Computed values

HfSi5N8 (Pm)
functional: PET-OMAD-S+D3(BJ) (machine-learned potential)
formation energy: -1.3 eV per atom

HgIn (R-3m), +2.4% biaxial strain in the (0001) plane
functional: PET-OMAD-S (machine-learned potential)
energy relative to the unstrained cell: 2.686 meV/atom
mean in-plane stress, positive in tension: 0.688 GPa

Heusler TiFe2Sn (Fm-3m), under biaxial strain of -0.8% in the (001) plane
functional: r²SCAN
remark: without LO-TO splitting
highest zone-center phonon: 285 cm⁻¹

TiAgAl2 (P4/mmm), P = 1.5 GPa
functional: EAM (force field)
remark: doubtful: it relaxed to a cell whose proportions differ from the given one's by over 8%
volume: 17 Å³ per atom

LiIn (Pm-3m)
functional: LDA
mean Fermi velocity: 12.49 10⁵ m/s
energy relative to the Fd-3m structure: -6.46 meV/atom

Sr2TiNbO6 (P4/mmm), under biaxial strain of -1.6% in the (110) plane
functional: PBEsol
density of states within about 0.2 eV of the Fermi level: 0.185 states/eV per atom
energy relative to the unstrained cell: 7.327 meV/atom
mean in-plane stress, positive in tension: -5.845 GPa

Mg3CdS4 (P-43m), under biaxial strain of -4.5% in the (111) plane
functional: PBEsol
remark: without LO-TO splitting
highest zone-center phonon: 377 cm⁻¹

CaMnFeP2 (I-4m2)
functional: PBEsol
volume: 14 Å³ per atom

Ga4Sn3Pb (I-42m), P = 0.5 GPa
functional: MACE-MPA-0 (machine-learned potential)
volume: 24 Å³ per atom

Sr2ZrTiO6 (Amm2)
functional: PBEsol
volume: 13 Å³ per atom

RuPt (P4/mmm), +1.6% biaxial strain in the (001) plane, other dimensions held
functional: rSCAN
density of states within about 0.2 eV of the Fermi level: 1.401 states/eV per atom
mean Fermi velocity: 4.667 10⁵ m/s

ZnS (P6_3/mmc)
functional: PET-MAD-S 1.6 (machine-learned potential)
energy relative to the zinc blende structure: 328.2 meV/atom

In2GaAlSb4 (Pmm2), +3% strain applied along the [010] axis
functional: r²SCAN
volume: 33 Å³ per atom

β-H2CdO2, -1% strain applied along the [0001] axis
functional: PBE+D3(BJ)
static dielectric constant: 8

Sb2V2P3Cl3 (Pmm2), at 1 GPa
functional: PBEsol
volume: 21 Å³ per atom

CuSbCl4 (C2/m)
functional: PBE+D3(BJ)
formation energy: -0.7 eV per atom

VAg3 (Pm-3m)
functional: PBE
magnetic moment: 0.9 μB per atom

Ti3NbC4 (P-43m), +1% strain applied along the [110] axis
functional: LDA
density of states within about 0.2 eV of the Fermi level: 0.410 states/eV per atom
energy relative to the unstrained cell: 0.541 meV/atom
uniaxial stress, positive in tension: 1.332 GPa

Ti2TaMoSe8 (Pmm2)
functional: LDA
volume: 20 Å³ per atom

Co10NiCu (P3m1), under biaxial strain of +1.6% in the (0001) plane
functional: PBE
lattice constant a: 2.542 Å
lattice constant c: 24.22 Å
density: 8.720 g/cm³
mean distance to the nearest neighbour: 2.467 Å
shortest distance from Ni to its first shell of neighbours: 2.496 Å
longest distance from Ni to its first shell of neighbours: 2.542 Å

monoclinic ZrO2, +3% biaxial strain in (001), no Poisson relaxation
functional: PBEsol
remark: doubtful
electron effective mass: 1.58 electron masses

Fe6CoPt5 (P4/mmm)
functional: EAM (force field)
remark: without LO-TO splitting
highest zone-center phonon: 258 cm⁻¹

KCuTiN2 (P-4m2), under biaxial strain of +0.5% in the (001) plane
functional: GW (G₀W₀@LDA)
calculated smallest direct gap: 2.099 eV

CuZn (Pm-3m), constrained to the AuZn lattice
functional: PBE
remark: without LO-TO splitting
highest zone-center phonon: 102 cm⁻¹

EuBaHfTiO6 (F-43m), constrained to the EuSrHfTiO6 lattice
functional: PBE
magnetic moment: 0.7 μB per atom

WC-type MoC, shear strain of +2.25% between the [1-100] and [11-20] directions
functional: PET-OMAD-S (machine-learned potential)
energy relative to the unstrained cell: 3.219 meV/atom
shear stress: 4.450 GPa

Co2CCl2 (P-3m1)
functional: LDA
remark: without LO-TO splitting
highest zone-center phonon: 563 cm⁻¹

Cr6WO12 (R-3)
functional: r²SCAN
largest spin moment on one atom: 2.920 μB

WMoSSe3 (P3m1)
functional: MACE-MPA-0+D3(BJ) (machine-learned potential)
volume: 20 Å³ per atom

TiReSe3Te (P3m1), P = 6 GPa
functional: r2SCAN+rVV10
density of states within about 0.2 eV of the Fermi level: 0.619 states/eV per atom

Ga3PBiSb (P3m1)
functional: PBE
calculated band gap: 0.0 eV

Sc2AlGa3N6 (Cm), P = 6 GPa
functional: PBE
calculated smallest direct gap: 1.861 eV